Q: What does HSE06 on r²SCAN geometries give for a Zn atom (neighbours O at 1.95, 1.97, 1.98 and 2.00 Å; nearest metal Zn at 2.72 Å; 4.87 Å from the defect) at an O vacancy holding one H (charge 0; as H on metal; the missing O was bonded to 2 Ga and 2 Zn; nearest metals Ga at 1.8 Å, Ga at 1.8 Å, Zn at 2.3 Å, Zn at 2.3 Å and Zn at 3.5 Å) in amorphous gallium zinc oxide with an atomic Ga:Zn ratio of 1:1 (remark: not checked against measurements; a learned potential made the glass; the isotropic part lacks core polarization; this form is never the stable one in HSE06)?
A: The ⁶⁷Zn isotropic hyperfine parameter A_iso is 15.3 MHz, the ⁶⁷Zn HFC tensor principal value of least magnitude is 14.6 MHz, the principal ⁶⁷Zn hyperfine coupling constant of intermediate magnitude is 14.8 MHz and the largest-magnitude principal value of the ⁶⁷Zn hyperfine tensor is 16.4 MHz.

Task: estimate the LAK on r²SCAN geometries result for a Zn atom (neighbours O at 1.89, 1.90 and 1.94 Å; nearest metal Zn at 2.94 Å; 1.88 Å from the defect) at an O vacancy (charge +1; the missing O was bonded to 1 In, 1 Ga and 2 Zn; nearest metals Ga at 1.6 Å, Zn at 1.9 Å, Zn at 2.3 Å, In at 2.7 Å and Ga at 3.5 Å) in amorphous In-Ga-Zn oxide (In:Ga:Zn = 1:3:2) (remark: not checked against measurements; a learned potential made the glass; the isotropic part lacks core polarization; this form is never the stable one in HSE06).
Answer: ⁶⁷Zn isotropic hyperfine parameter A_iso 11.5 MHz, ⁶⁷Zn HFC tensor principal value of least magnitude 3.2 MHz, principal ⁶⁷Zn hyperfine coupling constant of intermediate magnitude 7.5 MHz and largest-magnitude principal value of the ⁶⁷Zn hyperfine tensor 23.6 MHz

Q: What does HSE06 on r²SCAN geometries give for a Zn atom (neighbours O at 1.90, 1.93, 1.96 and 2.07 Å; nearest metal Zn at 3.05 Å; 3.33 Å from the defect) at interstitial H (charge 0; as H on metal; nearest metals Zn at 1.8 Å, Zn at 1.8 Å, Ga at 3.1 Å, In at 3.1 Å and Zn at 3.2 Å) in a-InGaZnO (In:Ga:Zn = 1:1:4) (remark: a learned potential made the glass; the structure isn't a minimum in HSE06; the isotropic part lacks core polarization; this form is never the stable one in HSE06)?
A: The ⁶⁷Zn isotropic hyperfine parameter A_iso is -4.3 MHz, the ⁶⁷Zn HFC tensor principal value of least magnitude is -3.8 MHz, the principal ⁶⁷Zn hyperfine coupling constant of intermediate magnitude is -4.3 MHz and the largest-magnitude principal value of the ⁶⁷Zn hyperfine tensor is -4.7 MHz.

Q: What does LAK on r²SCAN geometries give for a Zn atom (neighbours O at 1.90, 1.93 and 1.94 Å; H at 1.76 Å; nearest metal Zn at 2.92 Å; 1.76 Å from the defect) at interstitial H (charge 0; as H on metal; nearest metals Zn at 1.8 Å, Zn at 1.8 Å, In at 2.7 Å, Ga at 2.9 Å and In at 3.1 Å) in amorphous InGaZnO4 with a low mass density of 4.75 g cm⁻³ (remark: a learned potential made the glass; the structure isn't a minimum in HSE06; the isotropic part lacks core polarization; this form is never the stable one in HSE06)?
A: The ⁶⁷Zn isotropic hyperfine parameter A_iso is -10.1 MHz, the ⁶⁷Zn HFC tensor principal value of least magnitude is 5.6 MHz, the principal ⁶⁷Zn hyperfine coupling constant of intermediate magnitude is -11.9 MHz and the largest-magnitude principal value of the ⁶⁷Zn hyperfine tensor is -24.1 MHz.

Task: estimate the HSE06 on r²SCAN geometries result for a Zn atom (neighbours O at 1.94, 1.97, 1.99 and 2.08 Å; nearest metal Ga at 2.77 Å; 3.69 Å from the defect) at an O vacancy (charge +1; the missing O was bonded to 2 In and 1 Ga; nearest metals Ga at 1.8 Å, In at 2.2 Å, In at 2.2 Å, Ga at 3.3 Å and Ga at 3.5 Å) in a-InGaZnO (In:Ga:Zn = 1:1:2) (remark: not checked against measurements; a learned potential made the glass; it may ionize in a larger cell; the isotropic part lacks core polarization; this form is never the stable one in HSE06).
Answer: ⁶⁷Zn isotropic hyperfine parameter A_iso 21.7 MHz, ⁶⁷Zn HFC tensor principal value of least magnitude 21.1 MHz, principal ⁶⁷Zn hyperfine coupling constant of intermediate magnitude 21.6 MHz and largest-magnitude principal value of the ⁶⁷Zn hyperfine tensor 22.3 MHz

Q: What does HSE06 on r²SCAN geometries give for a Zn atom (neighbours O at 2.00, 2.01, 2.05, 2.07 and 2.30 Å; H at 1.75 Å; nearest metal Ga at 2.99 Å; 1.75 Å from the defect) at interstitial H (charge 0; as H on metal; nearest metals Zn at 1.7 Å, Ga at 2.1 Å, Ga at 2.6 Å, Ga at 2.7 Å and Ga at 3.1 Å) in a-InGaZnO (In:Ga:Zn = 1:4:1) (remark: a learned potential made the glass; the isotropic part lacks core polarization; this form is never the stable one in HSE06)?
A: The ⁶⁷Zn isotropic hyperfine parameter A_iso is 0.4 MHz, the ⁶⁷Zn HFC tensor principal value of least magnitude is -8.0 MHz, the principal ⁶⁷Zn hyperfine coupling constant of intermediate magnitude is -12.0 MHz and the largest-magnitude principal value of the ⁶⁷Zn hyperfine tensor is 21.2 MHz.

Task: estimate the DFT-r2SCAN result for a Zn atom (neighbours O at 1.85, 1.93 and 1.96 Å; nearest metal Ga at 2.73 Å; 2.16 Å from the defect) at an O vacancy (charge +1; the missing O was bonded to 4 Zn; nearest metals Zn at 1.8 Å, Zn at 2.0 Å, Zn at 2.2 Å, Zn at 2.7 Å and Zn at 3.6 Å) in amorphous gallium zinc oxide with an atomic Ga:Zn ratio of 1:5 (remark: not checked against measurements; a learned potential made the glass; the isotropic part lacks core polarization; this form is never the stable one in HSE06).
Answer: ⁶⁷Zn isotropic hyperfine parameter A_iso 16.2 MHz, ⁶⁷Zn HFC tensor principal value of least magnitude 12.8 MHz, principal ⁶⁷Zn hyperfine coupling constant of intermediate magnitude 15.0 MHz and largest-magnitude principal value of the ⁶⁷Zn hyperfine tensor 20.9 MHz

Q: What does DFT-r2SCAN give for a Zn atom (neighbours O at 1.94, 2.04, 2.10 and 2.10 Å; nearest metal Ga at 2.81 Å; 3.31 Å from the defect) at an O vacancy holding one H (charge 0; as H on metal; the missing O was bonded to 2 In and 1 Ga; nearest metals Ga at 1.9 Å, In at 2.0 Å, In at 2.3 Å, Ga at 3.3 Å and Zn at 3.4 Å) in a-InGaZnO (In:Ga:Zn = 3:2:1) (remark: not checked against measurements; a learned potential made the glass; it may ionize in a larger cell; the isotropic part lacks core polarization; this form is never the stable one in HSE06)?
A: The ⁶⁷Zn isotropic hyperfine parameter A_iso is 55.1 MHz, the ⁶⁷Zn HFC tensor principal value of least magnitude is 49.0 MHz, the principal ⁶⁷Zn hyperfine coupling constant of intermediate magnitude is 50.5 MHz and the largest-magnitude principal value of the ⁶⁷Zn hyperfine tensor is 65.7 MHz.